Calculations on monoclinic Hf3 Se8 Ti1 in C2/m with AM05 (remark: doubtful: it includes the strain energy of another functional's geometry) yield a heat of formation of -1.25 eV atom⁻¹.